Computed values

a free-standing (111) film of 5 cation layers cut from non-polar orthorhombic (Pbcn) HfO2, indexed on a 4.9 × 5.7 × 5.2 Å cell, at -3% biaxial strain, bare; r2SCAN+rVV10 (remark: not checked against measurements); in-plane σ_bulk parallel to the 6.93 Å cell edge at the same strain (σ > 0 in tension): -10.53 GPa; bulk in-plane stress normal to the 6.93 Å cell axis at the film's strain (negative if compressive): -6.72 GPa; absolute value of the bulk shear stress τxy at the film's strain (x along the 6.93 Å lattice vector, z along the film normal): 2.67 GPa